{"compound": "La2ScGaO6(001) surface", "space_group": "P21/c", "method": "r2SCAN", "surface energy [J/m²]": 1.22}
{"compound": "CaBe2As2(001) surface", "space_group": "I4/mmm", "method": "r²SCAN+rVV10", "surface energy [J/m²]": 0.67}
{"compound": "CsLuAu2Sb2(0001) surface", "space_group": "P-3m1", "method": "r2SCAN", "surface energy [J/m²]": 0.33}
{"compound": "CoTe3(110) surface", "space_group": "Im-3", "method": "r²SCAN+rVV10", "surface energy [J/m²]": 0.38}
{"compound": "CaRuO4(111) surface", "space_group": "Pbcn", "method": "r²SCAN+rVV10", "surface energy [J/m²]": 0.61}
{"compound": "Zn23SiS24", "space_group": "Cm", "system": "(001) surface", "method": "r2SCAN", "remark": "perhaps lowered by a distortion", "surface energy [J/m²]": 0.57}
{"compound": "Co5BeGa4(110) surface", "space_group": "P4/mmm", "method": "r2SCAN", "surface energy [J/m²]": 1.79}
{"compound": "ScCo2P2(102) surface", "space_group": "I4/mmm", "method": "r2SCAN", "surface energy [J/m²]": 1.68}
{"compound": "In3Ti8O17(100) surface", "space_group": "C2/m", "method": "r2SCAN", "surface energy [J/m²]": 0.40}
{"compound": "MgHfN2(01-11) surface", "space_group": "P3m1", "method": "r2SCAN", "remark": "may be polar", "surface energy [J/m²]": 1.71}
{"compound": "K2PdSnS4(100) surface", "space_group": "I4/mcm", "method": "r²SCAN+rVV10", "surface energy [J/m²]": 0.37}
{"compound": "V4Mo3Tc", "space_group": "R-3m", "system": "(0001) surface", "method": "r2SCAN", "surface energy [J/m²]": 3.22}
{"compound": "Y2AlSi2", "space_group": "Immm", "system": "(010) surface", "method": "r2SCAN", "surface energy [J/m²]": 1.19}
{"compound": "Si3As2H6(110) surface", "space_group": "I213", "method": "r2SCAN", "remark": "may be polar", "surface energy [J/m²]": 0.32}
{"compound": "LuCoSi(102) surface", "space_group": "Pnma", "method": "r2SCAN", "surface energy [J/m²]": 1.74}
{"compound": "Hf2TiO6(120) surface", "space_group": "P212121", "method": "r2SCAN", "remark": "may be polar", "surface energy [J/m²]": 1.49}
{"compound": "WO2", "space_group": "P42/mnm", "system": "(221) surface", "method": "r²SCAN+U", "surface energy [J/m²]": 1.74}
{"compound": "CuZnGaO2(SO4)", "space_group": "Cc", "system": "(110) face", "method": "r2SCAN", "remark": "may be polar", "surface energy [J/m²]": 0.31}
{"compound": "Ca3Pb2SnTe6(10-1) surface", "space_group": "C2/m", "method": "r²SCAN+rVV10", "surface energy [J/m²]": 0.38}
{"compound": "RhTi2Te4", "space_group": "C2/m", "system": "(101) surface", "method": "r2SCAN", "surface energy [J/m²]": 0.31}
{"compound": "Tl6Cd2Br3Cl7(100) surface", "space_group": "Cm", "method": "r²SCAN+rVV10", "surface energy [J/m²]": 0.32}
{"compound": "Bi2WO6", "space_group": "Aea2", "system": "(131) surface", "method": "r2SCAN", "surface energy [J/m²]": 0.61}
{"compound": "D019 YAl3(20-21) surface", "method": "r2SCAN", "surface energy [J/m²]": 1.31}
{"compound": "CaSnN2", "space_group": "R-3m", "system": "(10-14) surface", "method": "r²SCAN+rVV10", "surface energy [J/m²]": 1.13}
{"compound": "BiCu2SbSe2S2(100) surface", "space_group": "Pmn21", "method": "r²SCAN+D4", "surface energy [J/m²]": 0.44}
{"compound": "ZnIn4Al2SiP8(120) surface", "space_group": "P2", "method": "r²SCAN+rVV10", "surface energy [J/m²]": 0.98}
{"compound": "HfTi5N5(101) surface", "space_group": "C2/m", "method": "r2SCAN", "surface energy [J/m²]": 1.71}
{"compound": "AuScW2N4(0001) surface", "space_group": "R-3m", "method": "r2SCAN", "surface energy [J/m²]": 1.66}
{"compound": "Cs2MgCl4(110) surface", "space_group": "I4/mmm", "method": "r²SCAN+rVV10", "surface energy [J/m²]": 0.31}
{"compound": "ZnGa2SnN4(010) surface", "space_group": "Cmc21", "method": "r2SCAN", "surface energy [J/m²]": 1.74}
{"compound": "Ti2Ni4Pd5Zn", "space_group": "P4/mmm", "system": "(113) surface", "method": "r2SCAN", "surface energy [J/m²]": 1.89}
{"compound": "MgGa2Te4(100) surface", "space_group": "I-4", "method": "r²SCAN+rVV10", "surface energy [J/m²]": 0.54}